Crystal; Space group; System; Method; Remark; Principal ⁷⁵As hyperfine value (smallest in size) [MHz]; Principal ⁷⁵As hyperfine value (middle in size) [MHz]; Principal ⁷⁵As hyperfine value (largest in size) [MHz]
zinc-blende GaAs; F-43m; Sn on Ga's site next to a vacancy of Ga, charge 0, spin 1, about Cs symmetry, nucleus: As with 4 Ga at 2.45 to 2.48 Å, 4.1 Å from the atom with the most spin, mean of 2 alike; HSE; "probably depends on the cell's size; the isotropic part lacks core polarization; in a test radical the isotropic part was over 25% off the all-electron value"; -1.76; -2.21; 26.3